Computed values

We ran PW6B95-D3(BJ)//ωB97X-D3(BJ) on the abstraction BBr3(g) + CH3(g) → BBr2(g) + CH3Br(g) (remark: the same calculation in ωB97M-V missed its lab check on activation energies; the saddle lies below the separated products) and found that its enthalpy of activation at 298 K (doublet pathway, from separated reactants) is 98.0 kJ mol⁻¹. We ran LDA on Ho-doped monoclinic Hf0.5Zr0.5O2 (P21/c) with Ho on 6.25% of cation sites and charge-compensating vacancies on 1.56% of O sites (zero stress, one Hf15Zr15Ho2O63 special quasirandom structure (SQS)) (remark: not checked against measurements) and found that its smallest pseudocubic lattice constant is 5.101 Å, its intermediate pseudocubic lattice constant is 5.165 Å and its largest pseudocubic lattice parameter is 5.255 Å. We ran ωB97M-V without VV10//ωB97X-D3(BJ) on gaseous Ti(OiPr) (name: isopropoxotitanium) (remark: not checked against measurements; a ground state's spin is unsure) and found that its orientationally averaged static electronic polarizability is 20.9 Å³. We ran r2SCAN+rVV10 on the reaction Ga(CH3)3(g) → Ga(CH3)2* + CH3* (dissociative adsorption; Ga(CH3)2 goes to the P atom and CH3 to the In atom) at two bonded surface atoms (bare In and bare P) on clean InP(110) surface (computational cell spanning 1.47 nm^2) (remark: not checked against measurements) and found that its adsorption energy E_ads of the reactant (negative = exothermic) is -1.25 eV and its energy change on forming the product from the separated reactants is -1.26 eV. When a C atom (in C2F3O2; bonded to 3 F and C) of reacted CF3COOH (split into C2F3O2 (on Si) and H (on Si)) on bare Si(100) slab with p(2×2) dimer buckling (coverage 0.85 × 10¹⁴ cm⁻²) is calculated with HSE06 ΔSCF on r2SCAN+rVV10 geometries (remark: not checked against measurements; other products may be lower; less sure, as electrons probably drifted into a level that the hole pulls down), the chemical shift ΔEb of the carbon 1s binding energy relative to carbon bonded to 3 fluorine atoms and to carbon in CF3COOH vapour is -2.63 eV. When an isolated slab with 6 metal-atom layers built from bulk P21/c Hf0.5Zr0.5O2 in the (010) orientation (alternating Hf/Zr layers, coverage of 1 HF per 27 Å² surface cell on each side) is calculated with one-shot HSE06 on r2SCAN+rVV10 orbitals and geometries (remark: not checked against measurements; sensitive to the arrangement of H), the ionization energy shift with respect to the bare film (referenced to the bulk band edge, average of both faces) is -0.32 eV. We ran PBE0-D3(BJ)//ωB97X-D3(BJ) on the reaction SnF4(NH3)(g) + e⁻ → SnF3(NH3)⁻(g, weakly bound fragment complex) + F(g) (remark: not checked against measurements) and found that its reaction threshold energy from thermochemistry at 0 K is 1.19 eV. We ran harmonic transition-state theory on RPBE//rev-vdW-DF2 on the reaction Ni(dmap)2* → Ni(CH3N(CH3)CH2C(CH3)O)(dmap)* + H* on Si-terminated NiSi2(111) (dmap: 1-dimethylamino-2-propoxide) (remark: only an estimate, as no saddle converged) and found that its log10 of the forward rate constant in s⁻¹ at 200 °C is 8.4, its log10 of the forward rate constant in s⁻¹ at 300 °C is 9.4, its log10 of the forward rate constant in s⁻¹ at 400 °C is 10.1, its log10 kb (s⁻¹ per site, unit coverages) at 300 °C is -0.2 and its log10 of the reaction probability per incident gas molecule at 300 °C is -10.3. When one N atom replacing one O atom in amorphous In-Ga-Zn oxide (In:Ga:Zn atomic ratio 5:1:3) (oxygen position formerly bound to one zinc (2.06 Å) and three indium atoms (2.09, 2.12, 2.46 Å)) is calculated with DD-PBE0 (remark: a learned potential made the glass; not checked against measurements, and a related check on crystals missed; one site in one model), the (+1/-1) transition level below the conduction band is 0.86 eV and the (+1/-1) transition level above the valence band is 1.92 eV. We ran r2SCAN-D4//ωB97X-D3(BJ) on the gas-phase ion-pair formation e⁻ + YCl3(C2H4) → YCl3⁻ + C2H4⁺ + e⁻ (remark: not checked against measurements) and found that its reaction threshold energy from thermochemistry at 0 K is 9.39 eV. When an O atom (bonded to 2 In and 1 Ga; 2.47 Å from the defect) at interstitial H (charge -1; as a hydroxyl; nearest metals Ga at 2.7 Å, In at 2.7 Å, In at 2.8 Å, In at 2.9 Å and In at 3.1 Å) in amorphous 2:2:1 indium-gallium-zinc oxide is calculated with r2SCAN (remark: such values missed their lab check; a learned potential made the glass; metals trap two of the electrons, and in HSE06 such forms are almost never as stable as charge +1), the ¹⁷O quadrupolar coupling constant C_Q is 5.42 MHz and the EFG asymmetry parameter η is 0.69. When a pair of neutral Ne and Y atoms in vacuum (lowest state found, E(AB) − E(A) − E(B)) is calculated with scalar-relativistic ωB97M-V (remark: not checked against measurements), the interaction energy at a separation of 1.1 Å is 45.87 eV, the interaction energy at a separation of 1.2 Å is 31.14 eV, the interaction energy at a separation of 1.3 Å is 21.01 eV, the interaction energy at a separation of 1.4 Å is 14.03 eV, the interaction energy at a separation of 1.5 Å is 9.296 eV and the interaction energy at a separation of 1.6 Å is 6.133 eV. When [HfBr(OH)3(H2O)2] in water (distorted octahedral, S = 0) is calculated with ωB97M-V/SMD//B3LYP-D4 with no outer waters, the intrinsic atomic orbital (IAO) charge of the Hf atom is 1.60 e, the intrinsic atomic orbital (IAO) partial charge of the Br ligand is -0.59 e, the IAO charge per coordinated OH group (avg.) is -0.45 e, the average net charge per water ligand from IAO population analysis is 0.18 e and the charge of the most positive hydrogen atom in the intrinsic atomic orbital basis is 0.442 e. We ran PBEsol on HSE06 geometries on Mo on Hf's site in monoclinic HfO2 (P21/c) (charge 0, spin 1, about C1 symmetry, nucleus: Hf with 7 O at 2.05 to 2.25 Å, 3.42 Å from the atom with the most spin) and found that its net unpaired spin inside the atomic Voronoi polyhedron is 0.006 electrons. When the reaction [C5HF6O2]* + Ru(tmm)(CO)3 → [C5HF6O2]Ru(tmm)(CO)2* + CO (Ru(tmm)(CO)3 = tricarbonyl(trimethylenemethane)ruthenium) at a full inhibitor layer of hexafluoroacetylacetone (enol) (bound by Hhfac + NH2* → C5HO2F6* + NH3; 1.7 per nm²), less one molecule per cell, on amorphous Si3N4 with 4.3 NH2 and 4.3 NH per nm² (1.16 nm² cell, gas at 10 Pa) is calculated with transition-state theory on r2SCAN+rVV10 (remark: not checked against measurements; its edge-sharing tetrahedra may be unusually reactive; one patch of a glass that a learned potential made; the slab has a lower form; with estimated vibrations), the log10 of the pre-exponential factor for the reaction from the adsorbed state in s⁻¹ at 250 °C is 13.0 and the log k (base 10, k in s⁻¹) for the surface reaction from the adsorbed state at 250 °C is -5.8. When bis(ethylcyclopentadienyl)ruthenium adsorbed on a full inhibitor layer of butanal (bound by butanal → C4H7O* + ½ H2; 5.9 per nm²), less one molecule per cell, on bare Mo(110) (1.54 nm² cell) is calculated with transition-state theory on optB88-vdW//r2SCAN+rVV10 (remark: not checked against measurements; with estimated vibrations), the Arrhenius activation energy Ea,des for desorption of the intact molecule, T = 250 °C is 0.79 eV, the log10 of the first-order rate constant for molecular desorption in s⁻¹ at 150 °C is 8.8, the log10 of the first-order rate constant for molecular desorption in s⁻¹ at 250 °C is 10.6 and the log10 of the first-order rate constant for molecular desorption in s⁻¹ at 350 °C is 11.8. When a pair of neutral H and Ne atoms in vacuum (lowest state found, E(AB) − E(A) − E(B)) is calculated with scalar-relativistic CCSD(T) (remark: not checked against measurements), the interaction energy at a separation of 1.2 Å is 2.041 eV, the interaction energy at a separation of 1.3 Å is 1.520 eV, the interaction energy at a separation of 1.4 Å is 1.124 eV, the interaction energy at a separation of 1.5 Å is 0.825 eV, the interaction energy at a separation of 1.6 Å is 0.602 eV and the interaction energy at a separation of 1.8 Å is 0.314 eV. We ran ωB97M-V without VV10//ωB97X-D3(BJ) on gaseous HfF4(NCMe) (name: (acetonitrile)tetrafluorohafnium) (remark: not checked against measurements) and found that its orientationally averaged static electronic polarizability is 9.65 Å³. When MoCl5 adsorbed on a full inhibitor layer of hexafluoroacetylacetone (enol) (bound by Hhfac → C5HO2F6* + ½ H2; 2.0 per nm²) on bare W(110) (1.48 nm² cell) is calculated with transition-state theory on rev-vdW-DF2//r2SCAN+rVV10 (remark: not checked against measurements; with estimated vibrations), the Arrhenius activation energy Ea,des for desorption of the intact molecule, T = 400 °C is 2.31 eV, the log10 of the first-order rate constant for molecular desorption in s⁻¹ at 250 °C is -3.6, the log10 of the first-order rate constant for molecular desorption in s⁻¹ at 400 °C is 1.4 and the log10 of the first-order rate constant for molecular desorption in s⁻¹ at 550 °C is 4.5. We ran r2SCAN with semicore states on a Zn atom (bonded to 4 O at 1.89 to 2.21 Å) in low-density a-InGaZnO4 (ρ = 4.75 g/cm³) (undefected host, quenched structure no. 1) (remark: such values missed their lab check; a learned potential made the glass; the sign means little, as η is near 1) and found that its ⁶⁷Zn quadrupolar coupling constant C_Q is 28.8 MHz. When the first transition state in the aqueous cleavage of the Si-O bond of Si(OH)3-OSi(OH)3 (a cluster model of SiO2) by acetic acid (3 further explicit waters, etchant at 1 mol/L, associative path; at this point: Si-O forms) is calculated with B3LYP-D4/C-PCM, the Si-O bond distance (bond to the leaving group) is 1.653 Å, the magnitude of the imaginary vibrational frequency is 92 cm^-1, the incipient Si–O bond length is 2.125 Å and the angle between the incoming and leaving groups at the reaction center is 83 deg. When the gas-phase dissociative ionization e⁻ + HfF4(NHMe2) → HfF4 + HNMe2⁺ + 2 e⁻ is calculated with r2SCAN-D4//ωB97X-D3(BJ) (remark: not checked against measurements), the reaction threshold energy from thermochemistry at 0 K is 9.13 eV. We ran ωB97M-V//ωB97X-D3(BJ) on gaseous TaH (name: tantalum monohydride) (remark: not checked against measurements) and found that its anion vertical detachment energy is 0.77 eV. When the gas-phase dissociative ionization e⁻ + SiMe2(OSiMe3) → SiMe(OSiMe3)⁺ + CH3 + 2 e⁻ is calculated with CCSD(T)//ωB97X-D3(BJ) (remark: not checked against measurements), the reaction threshold energy from thermochemistry at 0 K is 9.90 eV.